Calculated properties

SrPbI4 in Pmc21 by r2SCAN, of the electrons alone => birefringence 0.119, refractive index 2.357
LiCl<sub>3</sub>·2H<sub>2</sub>O in P2/m by r2SCAN, of the electrons alone => birefringence 0.627, refractive index 1.717
RbInO<sub>2</sub> in R-3m by HSE06, of the electrons alone, at long wavelengths => birefringence 0.121, refractive index 1.900
RbBr<sub>3</sub> (rubidium tribromide) in P4/mmm by r2SCAN, of the electrons alone, at long wavelengths => birefringence 1.621, refractive index 2.170
BaMg<sub>2</sub>Sb<sub>2</sub> in P-3m1 by r2SCAN, of the electrons alone, at long wavelengths => birefringence 0.020, refractive index 2.963
LiAu<sub>2</sub>PS<sub>4</sub> in I222 by r2SCAN, of the electrons alone => birefringence 0.361, refractive index 2.320
ordered Mg<sub>0.5</sub>Cd<sub>0.5</sub>SiAs<sub>2</sub> in P222<sub>1</sub> by r2SCAN, of the electrons alone, at long wavelengths => birefringence 0.014, refractive index 3.150
K2PdBr4 in P4/mmm by r2SCAN, of the electrons alone, at long wavelengths => birefringence 0.229, refractive index 1.752
Ra<sub>2</sub>SrCl<sub>6</sub> in P-62m by r2SCAN, of the electrons alone => birefringence 0.024, refractive index 1.762
LiCd<sub>2</sub>BrCl<sub>4</sub> in R3m by r2SCAN, of the electrons alone, at long wavelengths => birefringence 0.144, refractive index 1.776
monoclinic GeAs in C2/m by r2SCAN, of the electrons alone, at long wavelengths => birefringence 0.227, refractive index 3.620
NaAuS<sub>2</sub> in C2/m by r2SCAN, of the electrons alone, at long wavelengths => birefringence 1.531, refractive index 2.651
SnBrF in P4/nmm by r2SCAN, of the electrons alone, at long wavelengths => birefringence 0.368, refractive index 2.384
Te<sub>3</sub>O<sub>8</sub> in C2 by r2SCAN, of the electrons alone => birefringence 0.195, refractive index 2.077
AlAs (aluminium arsenide) by r2SCAN, of the electrons alone, at long wavelengths => birefringence 0.000, refractive index 2.860; vs experiment: refractive index 3.3 (zincblende, at 500 nm)
KYS2 in R-3m by r2SCAN, of the electrons alone, at long wavelengths => birefringence 0.243, refractive index 2.111